DFT (PBEsol) predicts that LaLuO$_{3}$ in its perovskite form ((111) epitaxial film at a biaxial misfit strain of -2%, P21/c phase) (remark: not checked against measurements; 4f levels left out) has a calculated electronic band gap of 4.5 eV.
HSE06 on r²SCAN+rVV10 geometries predicts that polar orthorhombic (Pca21) Hf0.5Zr0.5O2 with Lu on 6.25% of the cation sites and compensating vacancies on 1.56% of the O sites (clamped to the polar phase's (111) plane at +2% biaxial strain, in its own lowest orientation, one quasi-random Hf15Zr15Lu2O63 cell) (remark: not checked against measurements) has a calculated electronic band gap (counting any defect levels) of 5.0 eV.
HSE06 on r²SCAN+rVV10 geometries predicts that Hf-substituted wurtzite ZnO (cation-site fraction 2.08%) with compensating cation vacancies (cation-site fraction 2.08%) (fully relaxed, single Zn$_{46}$HfO$_{48}$ SQS) (remark: this method missed its lab check) has a calculated electronic band gap (counting any defect levels) of 2.3 eV.
HSE06 on r²SCAN+rVV10 geometries predicts that polar orthorhombic (Pca21) HfO2 with Ba on 6.25% of the cation sites and compensating vacancies on 3.12% of the O sites ((111) film at -2% biaxial strain, one quasi-random Hf30Ba2O62 cell) (remark: not checked against measurements) has a calculated electronic band gap (counting any defect levels) of 5.5 eV.
HSE06 on r²SCAN+rVV10 geometries gives wurtzite AlN co-doped with Zn (8.33% of cation sites) and Ti (8.33% of cation sites) ((0001) thin film, in-plane biaxial strain 0%, one Al$_{40}$Zn$_{4}$Ti$_{4}$N$_{48}$ quasirandom supercell, homogeneous ferroelectric switching along the path through the planar h-BN-like configuration) a calculated electronic band gap (at the transition state) of 2.3 eV.
HSE06 on r²SCAN+rVV10 geometries gives Mg/W co-doped rocksalt AlN with 12.5% Mg and 4.17% W on the cation sites (fully relaxed, single Al$_{40}$Mg$_{6}$W$_{2}$N$_{48}$ SQS) (remark: this method missed its lab check) a calculated electronic band gap (counting any defect levels) of 2.0 eV.
HSE06 on r²SCAN+rVV10 geometries gives (B, N)-codoped rock-salt MgO (1 B replacing Mg, 1 N replacing O, 16 formula units) (lowest in energy of the arrangements tried, relaxed to σ$_{ij}$ = 0, Cm space group) (remark: not checked against measurements) a calculated electronic band gap of 5.8 eV.
HSE06 on r²SCAN+rVV10 geometries predicts that wurtzite Al0.67Sc0.33N with Zn on 8.33% of the cation sites and Hf on 8.33% of the cation sites (stress-free, one quasi-random Al24Sc16Hf4Zn4N48 cell, uniform polarization reversal through the layered hexagonal structure) has a calculated electronic band gap (at the transition state) of 2.3 eV.
DFT (r2SCAN) gives magnesium-substituted zincblende AlN with a cation-site dopant fraction of 6.25% balanced by vacancies at 2.08% of the nitrogen positions (fully relaxed, single Al$_{45}$Mg$_{3}$N$_{47}$ SQS) (remark: the same calculation in HSE06 missed its lab check) a calculated electronic band gap (counting any defect levels) of 1.5 eV.
HSE06 on r²SCAN+rVV10 geometries predicts that polar orthorhombic (Pca21) HfO2 with S on 1.56% of the anion sites (stress-free, Hf32O63S cell) (remark: not checked against measurements) has a calculated electronic band gap (counting any defect levels) of 5.0 eV.
hybrid DFT (HSE06) gives tetragonal (P42/nmc) Hf0.5Zr0.5O2 with Mg on 6.25% of the cation sites and Nb on 12.5% of the cation sites (stress-free, one quasi-random Hf13Zr13Nb4Mg2O64 cell) (remark: not checked against measurements; the tetragonal cell is distorted, and is tetragonal only on average) a calculated electronic band gap (counting any defect levels) of 4.7 eV.
DFT (r2SCAN) gives Zn,W co-doped antipolar orthorhombic Pbca Hf$_{0.5}$Zr$_{0.5}$O$_{2}$ with 6.25% Zn and 6.25% W on the cation sites (fully relaxed, single Hf$_{14}$Zr$_{14}$Zn$_{2}$W$_{2}$O$_{64}$ SQS) (remark: not checked against measurements) a calculated electronic band gap (counting any defect levels) of 2.8 eV.
HSE06 on r²SCAN+rVV10 geometries predicts that wurtzite ZnO co-doped with Na (4.17% of cation sites) and Al (4.17% of cation sites) (zero stress, single Zn$_{44}$Na$_{2}$Al$_{2}$O$_{48}$ SQS, homogeneous polarization switching via the nonpolar h-BN-like phase) has a calculated electronic band gap (at the transition state) of 2.7 eV.
HSE06 on r²SCAN+rVV10 geometries predicts that a bilayer of GaSe-type Ga2SeTe (Te-Ga-Ga-Se from the bottom) on ZrSe2 in AbC AccA stacking (stacking listed bottom to top, anions in uppercase, layers strained to a common in-plane lattice constant) (remark: not checked against measurements) has a calculated electronic band gap of 0.5 eV.
HSE06 on r²SCAN+rVV10 geometries gives wurtzite GaN co-doped with Zn (16.7% of cation sites) and Hf (16.7% of cation sites) ((0001) thin film, in-plane biaxial strain +2%, one Ga$_{32}$Zn$_{8}$Hf$_{8}$N$_{48}$ quasirandom supercell, homogeneous ferroelectric switching along the path through the planar h-BN-like configuration) a calculated electronic band gap (at the transition state) of 2.5 eV.
HSE06 on r²SCAN+rVV10 geometries gives monolayer Ga$_{2}$Te$_{3}$ in the α-In$_{2}$Se$_{3}$ structure (optimized from a polar initial structure, lower metal tetrahedrally and upper metal octahedrally coordinated) (remark: not checked against measurements; the polar form is unstable; another form is lower than the polar one) a calculated electronic band gap of 0.7 eV.